Calculated properties

| Formula | Space group | Case | Theory | Remark | Result |
|---|---|---|---|---|---|
| Pd7InSb2 | I4/mmm | (100) surface, 6.0 Å film | DFT (r2SCAN) | - | work function 4.44 eV |
| CuTlS | P4/nmm, no. 129 | isolated sheet, 2 layers | r2SCAN+rVV10 | doubtful | mean spacing of the layers 8.353 Å |
| Ir3Zr2Mg | P4/mmm, no. 123 | Pt substitutional on Ir (next to 6 Ir, 4 Mg and 4 Zr), 1 in 12 | r2SCAN+rVV10 | - | density of states within about 0.4 eV of the Fermi level 0.489 states/eV per atom |
| ordered Sc0.4In0.6N (11-20) | R3m, no. 160 | 5.2 Å film | DFT-LDA | - | calculated band gap 0.61 eV |